DFT results

We ran DFT (LDA) on I2 S1 Sr2 in Ibam (remark: doubtful: it relaxed to a cell whose proportions differ from the given one's by over 8%) and found that its hole mass (harmonic mean over directions) is 1.204 m_e.

When As3 Ga4 P1 in Amm2 is calculated with DFT-PBE, the hole mass (harmonic mean over directions) is 0.076 m_e.

We ran WC on C5 Ge1 Si4 in R3m and found that its hole mass (harmonic mean over directions) is 0.519 m_e.

We ran DFT-PBEsol on zircon-type scandium(III) phosphate in I4_1/amd (-0.75% strain applied along the [110] axis) (remark: doubtful) and found that its hole mass (harmonic mean over directions) is 2.405 m_e.

When ZnAl2SiO6 in P-3m1 (at 1.5 GPa) is calculated with PBE+D3(BJ), the hole mass (harmonic mean over directions) is 1.372 m_e.

We ran DFT (LDA) on a sheet of Ge4P2BrCl (+3% uniaxial strain in its plane, at right angles to a shortest lattice vector) (remark: doubtful) and found that its hole mass (harmonic mean over directions) is 2.378 m_e.

When Ge1 Sb2 Se4 in R3m is calculated with rev-vdW-DF2 (remark: doubtful: the gap is so narrow that the bands may be inverted), the hole mass (harmonic mean over directions) is 0.143 m_e.

We ran DFT-PBEsol on C1 Li2 Sr2 Te1 in Pmn2_1 (-1.6% strain applied along the [100] axis) and found that its hole mass (harmonic mean over directions) is 0.797 m_e, its energy relative to the unstrained cell is 1.324 meV/atom and its uniaxial stress, positive in tension is -1.139 GPa.

When Al3 Ga1 O12 Zn6 in Cm ((001) biaxial strain, ε = -1%) is calculated with DFT-r2SCAN, the hole mass (harmonic mean over directions) is 1.326 m_e, the energy relative to the unstrained cell is 1.598 meV/atom and the mean in-plane stress, positive in tension is -2.289 GPa.

We ran GFN1-xTB (tight binding) on HfTi3O8 in C2/m (-2% biaxial strain in the (100) plane) and found that its hole mass (harmonic mean over directions) is 0.836 m_e, its energy relative to the unstrained cell is 5.708 meV/atom and its mean in-plane stress, positive in tension is -4.695 GPa.

We ran mBJ on N2 O1 Si1 Sn1 in Cc (remark: doubtful) and found that its hole mass (harmonic mean over directions) is 2.540 m_e.

We ran DFT-r2SCAN on Ga1 Mg2 P4 V1 in I-4 (remark: doubtful: the gap is so narrow that the bands may be inverted) and found that its hole mass (harmonic mean over directions) is 0.493 m_e.

When Cs1 F2 K1 in P4/mmm is calculated with mBJ (remark: doubtful), the hole mass (harmonic mean over directions) is 1.880 m_e.

We ran GFN1-xTB (tight binding) on β-Si3N4 in P63/m (+0.8% uniaxial strain along [0001]) and found that its hole mass (harmonic mean over directions) is 1.685 m_e, its energy relative to the unstrained cell is 0.720 meV/atom and its uniaxial stress, positive in tension is 2.534 GPa.

We ran DFT-PBEsol on LiAgCl2 in R-3m (remark: doubtful) and found that its hole mass (harmonic mean over directions) is 1.998 m_e.

We ran DFT-PBEsol on Ti2GeO6 in C2 (remark: doubtful) and found that its hole mass (harmonic mean over directions) is 2.684 m_e.